[DFT-r2SCAN] monoclinic Ta3Ga7Al2 intermetallic (space group C2/m): E_form = -0.3 eV per atom